Simulation summary

With RPBE//rev-vdW-DF2, we obtain for cleavage of Ir(CH2CHCH2)3* into Ir(CH2CHCH2)2* and CH2CHCH2* on IrSi(011) terminated by Si (axis convention b < a < c) (remark: the barrier may be far too high, as the path may not begin at the reactant's lowest pose; DFT didn't follow the whole path) an activation barrier from the adsorbed reactant of 1.03 eV and an energy of the transition state relative to the gas-phase reactant of 0.37 eV. Calculations on the reaction SiH3Br* → SiH2Br* + H* on Si-terminated C49-TiSi2(021) (axes a < c < b) with r2SCAN+rVV10//rev-vdW-DF2 (remark: the same calculation in rev-vdW-DF2 missed its lab check; the saddle has no imaginary mode on a rigid slab) yield an activation barrier from the adsorbed reactant of 0.01 eV and an energy of the transition state relative to the gas-phase reactant of -0.31 eV. Calculations on the dissociation step *CH3C(O)NC → *CH3CO + *CN on the (0001) facet of Ru with optB88-vdW//rev-vdW-DF2 (remark: the same calculation in rev-vdW-DF2 missed its lab check) yield an activation barrier from the adsorbed reactant of 0.99 eV. With rev-vdW-DF2, we obtain for Mo(NH)(OH)Cl* → Mo(NH)Cl* + OH* on the Mo/N-terminated β-Mo2N(001) surface (remark: this method missed its lab check) an activation barrier from the adsorbed reactant of 0.63 eV.